DFT results

Calculations on an O atom (bonded to 2 Ga and 1 Zn; 3.17 Å from the defect) at an O vacancy holding one H (charge +1; as H on metal; the missing O was bonded to 1 In, 2 Ga and 1 Zn; nearest metals Ga at 2.0 Å, Zn at 2.1 Å, In at 2.3 Å, Ga at 2.4 Å and Ga at 3.4 Å) in amorphous In-Ga-Zn-O (In:Ga:Zn = 2:3:1) with r²SCAN (remark: such values missed their lab check; a learned potential made the glass; includes a lasting rearrangement of the glass) yield a ¹⁷O NMR quadrupolar coupling parameter C_Q of 5.28 MHz and a ηQ of 0.44.
Calculations on an O atom (bonded to 3 In at 2.05 to 2.15 Å) in non-crystalline In-Ga oxide of metal composition In:Ga = 2:1 (defect-free, melt-quenched sample 6) with LAK on r2SCAN geometries (remark: such values missed their lab check; a learned potential made the glass) yield a ¹⁷O NMR quadrupolar coupling parameter C_Q of 4.28 MHz.
Calculations on an O atom (bonded to 4 In; 3.57 Å from the defect) at interstitial H (charge -1; as a hydroxyl; nearest metals Zn at 2.4 Å, In at 2.6 Å, In at 2.9 Å, In at 3.0 Å and In at 3.0 Å) in non-crystalline In-Zn oxide of metal composition In:Zn = 5:1 with r²SCAN (remark: such values missed their lab check; a learned potential made the glass; the structure isn't a minimum in HSE06; it may ionize in a larger cell; metals trap two of the electrons, and in HSE06 such forms are almost never as stable as charge +1; includes a lasting rearrangement of the glass) yield a ¹⁷O NMR quadrupolar coupling parameter C_Q of -1.91 MHz and a ηQ of 0.69.
Calculations on an O atom (bonded to 3 In; 3.35 Å from the defect) at interstitial H (charge +1; as a hydroxyl; nearest metals Zn at 2.4 Å, Zn at 2.5 Å, Zn at 2.5 Å, In at 2.6 Å and In at 2.7 Å) in amorphous In-Ga-Zn-O (In:Ga:Zn = 5:1:3) with LAK on r2SCAN geometries (remark: such values missed their lab check; a learned potential made the glass; the structure isn't a minimum in HSE06; includes a lasting rearrangement of the glass) yield a ¹⁷O NMR quadrupolar coupling parameter C_Q of 5.16 MHz.
Calculations on an O atom (bonded to 1 In and 2 Ga; 3.40 Å from the defect) at interstitial H (charge -1; as a hydroxyl; nearest metals Ga at 2.3 Å, Ga at 2.5 Å, Ga at 2.6 Å, Ga at 2.7 Å and Ga at 2.9 Å) in non-crystalline In-Ga oxide of metal composition In:Ga = 1:5 with HSE06 on r2SCAN geometries (remark: such values missed their lab check; a learned potential made the glass; metals trap two of the electrons, and in HSE06 such forms are almost never as stable as charge +1; includes a lasting rearrangement of the glass) yield a ¹⁷O NMR quadrupolar coupling parameter C_Q of 6.78 MHz.
Calculations on an O atom (bonded to 2 In and 2 Zn; 3.25 Å from the defect) at interstitial H (charge -1; as H on metal; nearest metals Zn at 1.6 Å, Zn at 1.7 Å, In at 3.1 Å, In at 3.4 Å and Zn at 3.4 Å) in amorphous In-Ga-Zn oxide (In:Ga:Zn = 5:1:6) with HSE06 on r2SCAN geometries (remark: such values missed their lab check; a learned potential made the glass; usually not the lowest form at this charge; includes a lasting rearrangement of the glass) yield a ¹⁷O NMR quadrupolar coupling parameter C_Q of 2.92 MHz.
Calculations on an O atom (bonded to 3 In; to 4 In without the defect; 3.25 Å from the defect) at an O vacancy holding two H (charge +2; as one H on metal and a hydroxyl; the missing O was bonded to 4 In; nearest metals In at 2.1 Å, In at 2.5 Å, In at 2.6 Å, In at 3.1 Å and In at 3.7 Å) in amorphous In-Ga-Zn-O (In:Ga:Zn = 3:1:1) with HSE06 on r2SCAN geometries (remark: such values missed their lab check; a learned potential made the glass) yield a ¹⁷O NMR quadrupolar coupling parameter C_Q of -4.00 MHz.
With r²SCAN, we obtain for an O atom (bonded to 2 In and 2 Zn; 3.79 Å from the defect) at interstitial H (charge -1; as a hydroxyl; nearest metals In at 2.6 Å, Zn at 2.6 Å, Zn at 2.6 Å, In at 2.7 Å and In at 2.8 Å) in amorphous In-Ga-Zn-O (In:Ga:Zn = 2:1:2) (remark: such values missed their lab check; a learned potential made the glass; it may ionize in a larger cell; metals trap two of the electrons, and in HSE06 such forms are almost never as stable as charge +1) a ¹⁷O NMR quadrupolar coupling parameter C_Q of 1.83 MHz and a ηQ of 0.69.